Formula & System & Functional & Remark & Result \\
\hline
the gas-phase insertion RhCl3 + GeH2 → Rh(GeH2Cl)Cl2 & - & transition-state theory with Eckart tunneling on r2SCAN-D4//ωB97X-D3(BJ) & the same calculation in ωB97M-V missed its lab check on rates; in ωB97M-V at 300 °C it's limited by collisions, so only an upper bound; a ground state's spin is unsure; needs a change of spin, so may be far slower; overstated, as the saddle lies below the reactants; may be far slower at low pressure & log10 of the high-pressure rate constant k$_∞$ (cm³ molecule⁻¹ s⁻¹) on the singlet potential energy surface at T = 100 °C -9.5; log10 of the high-pressure rate constant k$_∞$ (cm³ molecule⁻¹ s⁻¹) on the singlet potential energy surface at T = 200 °C -9.5; log10 of the high-pressure rate constant k$_∞$ (cm³ molecule⁻¹ s⁻¹) on the singlet potential energy surface at T = 300 °C -9.4; log10 of the high-pressure rate constant k$_∞$ (cm³ molecule⁻¹ s⁻¹) on the singlet potential energy surface at T = 400 °C -9.4 \\
the gas-phase ligand exchange TaF5 + In(CH3)3 → Ta(CH3)F4 + In(CH3)2F & - & transition-state theory with Eckart tunneling on r2SCAN-D4//ωB97X-D3(BJ) & not checked against measurements; in ωB97M-V at 300 °C it's limited by the products' separation, so only an upper bound; overstated, as the saddle lies below the reactants & common logarithm of the high-pressure limiting rate coefficient in cm³ molecule⁻¹ s⁻¹ at 100 °C -15.5; common logarithm of the high-pressure limiting rate coefficient in cm³ molecule⁻¹ s⁻¹ at 200 °C -14.1; common logarithm of the high-pressure limiting rate coefficient in cm³ molecule⁻¹ s⁻¹ at 300 °C -13.2; common logarithm of the high-pressure limiting rate coefficient in cm³ molecule⁻¹ s⁻¹ at 400 °C -12.6 \\
gas-phase conversion of ReCl$_5$ to Re(SiH$_3$)Cl$_4$ via silylation by Si$_2$H$_6$ with release of SiH$_3$Cl & - & transition-state theory with Eckart tunneling on r2SCAN-D4//ωB97X-D3(BJ) (ωB97X-V for some structures) & not checked against measurements; a lower saddle may exist; part of the path wasn't followed, so the barrier may be higher; strong spin-orbit coupling is left out & common logarithm of the high-pressure limiting rate coefficient in cm³ molecule⁻¹ s⁻¹ at 100 °C -25.1; common logarithm of the high-pressure limiting rate coefficient in cm³ molecule⁻¹ s⁻¹ at 200 °C -23.0; common logarithm of the high-pressure limiting rate coefficient in cm³ molecule⁻¹ s⁻¹ at 300 °C -21.5; common logarithm of the high-pressure limiting rate coefficient in cm³ molecule⁻¹ s⁻¹ at 400 °C -20.5 \\
gas-phase abstraction reaction of O atoms with Si(OCH$_3$)$_4$ to give Si(OCH$_2$)(OCH$_3$)$_3$ and OH & - & transition-state theory with Eckart tunneling on PBE0-D3(BJ)//ωB97X-D3(BJ) & - & common logarithm of the high-pressure limiting rate coefficient in cm³ molecule⁻¹ s⁻¹ at 100 °C -10.2; common logarithm of the high-pressure limiting rate coefficient in cm³ molecule⁻¹ s⁻¹ at 200 °C -10.5; common logarithm of the high-pressure limiting rate coefficient in cm³ molecule⁻¹ s⁻¹ at 300 °C -10.6; common logarithm of the high-pressure limiting rate coefficient in cm³ molecule⁻¹ s⁻¹ at 400 °C -10.7 \\
homogeneous gas-phase protolytic reaction between BI(CH$_3$)$_2$ and HI producing BI$_2$CH$_3$ and CH$_4$ & - & transition-state theory with Eckart tunneling on r2SCAN-D4//ωB97X-D3(BJ) & the same calculation in ωB97M-V missed its lab check on rates & common logarithm of the high-pressure limiting rate coefficient in cm³ molecule⁻¹ s⁻¹ at 100 °C -25.2; common logarithm of the high-pressure limiting rate coefficient in cm³ molecule⁻¹ s⁻¹ at 200 °C -22.8; common logarithm of the high-pressure limiting rate coefficient in cm³ molecule⁻¹ s⁻¹ at 300 °C -21.2; common logarithm of the high-pressure limiting rate coefficient in cm³ molecule⁻¹ s⁻¹ at 400 °C -20.0 \\
the gas-phase protolysis VCl4 + CH3OH → V(CH3O)Cl3 + HCl & - & transition-state theory with Eckart tunneling on CCSD(T)//ωB97X-D3(BJ) & the same calculation in ωB97M-V missed its lab check on rates; its basis overbinds saddles with such heavy atoms, so the barrier is probably too low & common logarithm of the high-pressure limiting rate coefficient in cm³ molecule⁻¹ s⁻¹ at 100 °C -16.2; common logarithm of the high-pressure limiting rate coefficient in cm³ molecule⁻¹ s⁻¹ at 200 °C -15.6; common logarithm of the high-pressure limiting rate coefficient in cm³ molecule⁻¹ s⁻¹ at 300 °C -15.2; common logarithm of the high-pressure limiting rate coefficient in cm³ molecule⁻¹ s⁻¹ at 400 °C -14.9 \\
gas-phase reaction of Si(CH$_3$)$_3$(N(CH$_3$)$_2$) with PH$_3$ giving CH$_3$N(CH$_3$)Si(CH$_3$)$_2$PH$_2$ and CH$_4$ & - & transition-state theory with Eckart tunneling on PBE0-D3(BJ)//ωB97X-D3(BJ) & the same calculation in ωB97M-V missed its lab check on rates & common logarithm of the high-pressure limiting rate coefficient in cm³ molecule⁻¹ s⁻¹ at 100 °C -48.6; common logarithm of the high-pressure limiting rate coefficient in cm³ molecule⁻¹ s⁻¹ at 200 °C -41.4; common logarithm of the high-pressure limiting rate coefficient in cm³ molecule⁻¹ s⁻¹ at 300 °C -36.7; common logarithm of the high-pressure limiting rate coefficient in cm³ molecule⁻¹ s⁻¹ at 400 °C -33.3 \\
homogeneous gas-phase protolytic reaction between SiH$_2$I$_2$ and CH$_3$CH(CH$_3$)OH producing SiH$_2$IOCH(CH$_3$)$_2$ and HI & - & transition-state theory with Eckart tunneling on PW6B95-D3(BJ)//ωB97X-D3(BJ) & the same calculation in ωB97M-V missed its lab check on rates & common logarithm of the high-pressure limiting rate coefficient in cm³ molecule⁻¹ s⁻¹ at 100 °C -18.2; common logarithm of the high-pressure limiting rate coefficient in cm³ molecule⁻¹ s⁻¹ at 200 °C -17.7; common logarithm of the high-pressure limiting rate coefficient in cm³ molecule⁻¹ s⁻¹ at 300 °C -17.3; common logarithm of the high-pressure limiting rate coefficient in cm³ molecule⁻¹ s⁻¹ at 400 °C -17.0 \\
the gas-phase protolysis Rh(EtCp)(CO)2 + CH3SH → Rh(CH3S)(CO)2 + EtCpH & EtCpH: 1-ethylcyclopentadiene & transition-state theory with Eckart tunneling on ωB97M-V//ωB97X-D3(BJ) & this method missed its lab check on rates; part of the path wasn't followed, so the barrier may be higher & common logarithm of the high-pressure limiting rate coefficient in cm³ molecule⁻¹ s⁻¹ at 100 °C -26.4; common logarithm of the high-pressure limiting rate coefficient in cm³ molecule⁻¹ s⁻¹ at 200 °C -24.0; common logarithm of the high-pressure limiting rate coefficient in cm³ molecule⁻¹ s⁻¹ at 300 °C -22.4; common logarithm of the high-pressure limiting rate coefficient in cm³ molecule⁻¹ s⁻¹ at 400 °C -21.3 \\
SiH$_2$I$_2$ + SiHCl → SiH$_2$ClSiHI$_2$ (insertion, gas phase) & - & transition-state theory with Eckart tunneling on ωB97M-V//ωB97X-D3(BJ) & this method missed its lab check on rates; may be far slower at low pressure & common logarithm of the high-pressure limiting rate coefficient in cm³ molecule⁻¹ s⁻¹ at 100 °C -15.2; common logarithm of the high-pressure limiting rate coefficient in cm³ molecule⁻¹ s⁻¹ at 200 °C -15.1; common logarithm of the high-pressure limiting rate coefficient in cm³ molecule⁻¹ s⁻¹ at 300 °C -14.9; common logarithm of the high-pressure limiting rate coefficient in cm³ molecule⁻¹ s⁻¹ at 400 °C -14.8 \\
the gas-phase protolysis SiCl3OCH3 + CH3OH → SiCl2(OCH3)2 + HCl & - & transition-state theory with Eckart tunneling on ωB97M-V//ωB97X-D3(BJ) & this method missed its lab check on rates & common logarithm of the high-pressure limiting rate coefficient in cm³ molecule⁻¹ s⁻¹ at 100 °C -23.5; common logarithm of the high-pressure limiting rate coefficient in cm³ molecule⁻¹ s⁻¹ at 200 °C -21.8; common logarithm of the high-pressure limiting rate coefficient in cm³ molecule⁻¹ s⁻¹ at 300 °C -20.6; common logarithm of the high-pressure limiting rate coefficient in cm³ molecule⁻¹ s⁻¹ at 400 °C -19.7 \\
gas-phase ligand-exchange reaction ReF$_6$ + BCl$_3$ → ReClF$_5$ + BCl$_2$F & - & transition-state theory with Eckart tunneling on ωB97M-V//ωB97X-D3(BJ) & not checked against measurements; strong spin-orbit coupling is left out & common logarithm of the high-pressure limiting rate coefficient in cm³ molecule⁻¹ s⁻¹ at 100 °C -26.2; common logarithm of the high-pressure limiting rate coefficient in cm³ molecule⁻¹ s⁻¹ at 200 °C -23.8; common logarithm of the high-pressure limiting rate coefficient in cm³ molecule⁻¹ s⁻¹ at 300 °C -22.2; common logarithm of the high-pressure limiting rate coefficient in cm³ molecule⁻¹ s⁻¹ at 400 °C -21.0 \\
homogeneous gas-phase protolytic reaction between SiH(CH$_3$)$_3$ and CH$_3$CH$_2$OH producing SiH(CH$_3$)$_2$(OCH$_2$CH$_3$) and CH$_4$ & - & transition-state theory with Eckart tunneling on PBE0-D3(BJ)//ωB97X-D3(BJ) & the same calculation in ωB97M-V missed its lab check on rates & common logarithm of the high-pressure limiting rate coefficient in cm³ molecule⁻¹ s⁻¹ at 100 °C -37.6; common logarithm of the high-pressure limiting rate coefficient in cm³ molecule⁻¹ s⁻¹ at 200 °C -32.8; common logarithm of the high-pressure limiting rate coefficient in cm³ molecule⁻¹ s⁻¹ at 300 °C -29.6; common logarithm of the high-pressure limiting rate coefficient in cm³ molecule⁻¹ s⁻¹ at 400 °C -27.4 \\
gas-phase CpH elimination InCp + HI → InI + HCp & - & transition-state theory with Eckart tunneling on PBE0-D3(BJ)//ωB97X-D3(BJ) & the same calculation in ωB97M-V missed its lab check on rates & common logarithm of the high-pressure limiting rate coefficient in cm³ molecule⁻¹ s⁻¹ at 100 °C -15.4; common logarithm of the high-pressure limiting rate coefficient in cm³ molecule⁻¹ s⁻¹ at 200 °C -14.9; common logarithm of the high-pressure limiting rate coefficient in cm³ molecule⁻¹ s⁻¹ at 300 °C -14.5; common logarithm of the high-pressure limiting rate coefficient in cm³ molecule⁻¹ s⁻¹ at 400 °C -14.2 \\
the gas-phase ligand exchange Ta(CH3)3Cl2 + SiH3N(CH3)2 → Ta(N(CH3)2)(CH3)2Cl2 + SiH3CH3 & - & transition-state theory with Eckart tunneling on PW6B95-D3(BJ)//ωB97X-D3(BJ) & not checked against measurements & common logarithm of the high-pressure limiting rate coefficient in cm³ molecule⁻¹ s⁻¹ at 100 °C -28.1; common logarithm of the high-pressure limiting rate coefficient in cm³ molecule⁻¹ s⁻¹ at 200 °C -25.9; common logarithm of the high-pressure limiting rate coefficient in cm³ molecule⁻¹ s⁻¹ at 300 °C -24.3; common logarithm of the high-pressure limiting rate coefficient in cm³ molecule⁻¹ s⁻¹ at 400 °C -23.2 \\
the gas-phase protolysis AlH(CH3O)(CH3) + CH3OH → AlH(CH3O)2 + CH4 & - & transition-state theory with Eckart tunneling on PBE0-D3(BJ)//ωB97X-D3(BJ) & the same calculation in ωB97M-V missed its lab check on rates; overstated, as the saddle lies below the reactants & common logarithm of the high-pressure limiting rate coefficient in cm³ molecule⁻¹ s⁻¹ at 100 °C -12.0; common logarithm of the high-pressure limiting rate coefficient in cm³ molecule⁻¹ s⁻¹ at 200 °C -12.5; common logarithm of the high-pressure limiting rate coefficient in cm³ molecule⁻¹ s⁻¹ at 300 °C -12.8; common logarithm of the high-pressure limiting rate coefficient in cm³ molecule⁻¹ s⁻¹ at 400 °C -13.0 \\